Simulation summary

formula & case & functional & remark & result \\
\hline
fluorinated ($\bar{1}$11) surface of monoclinic HfO$_{2}$ with 18.3 fluorine atoms per square nanometer & one impact of a neutral 25 eV Cl atom, incident at 90° to the surface plane, undeflected path 1.14 Å from F and 1.30 Å from Hf, respectively 1.0 Å above and 0.5 Å below the highest host atom, depth positive below that atom, target temperature 0 K & r²SCAN molecular dynamics & one trajectory, not a mean & instantaneous separation r between the projectile and its nearest neighbour at 35.4 fs 1.89 angstrom; instantaneous separation r between the projectile and its nearest neighbour at 41.6 fs 1.96 angstrom; instantaneous separation r between the projectile and its nearest neighbour at 74.3 fs 2.31 angstrom; instantaneous separation r between the projectile and its nearest neighbour at 106.4 fs 2.46 angstrom; instantaneous separation r between the projectile and its nearest neighbour at 152.2 fs 3.12 angstrom; instantaneous separation r between the projectile and its nearest neighbour at 211.3 fs 3.04 angstrom \\
bare α-quartz SiO$_{2}$(0001) with surface bonds closed into ≡Si–O–Si≡ bridges & one impact of a neutral 50 eV Ar atom, normal incidence, impact parameters 1.66 Å to top-layer O and 1.59 Å to O at depth 0.2 Å, slab at 0 K, depth measured from the topmost host atom, positive inward & r²SCAN molecular dynamics & one trajectory, not a mean & instantaneous separation r between the projectile and its nearest neighbour at 28.4 fs 2.34 angstrom; instantaneous separation r between the projectile and its nearest neighbour at 33.5 fs 2.38 angstrom; instantaneous separation r between the projectile and its nearest neighbour at 44.2 fs 1.64 angstrom; instantaneous separation r between the projectile and its nearest neighbour at 51.6 fs 1.78 angstrom; instantaneous separation r between the projectile and its nearest neighbour at 177.1 fs 2.22 angstrom; instantaneous separation r between the projectile and its nearest neighbour at 382.2 fs 2.39 angstrom \\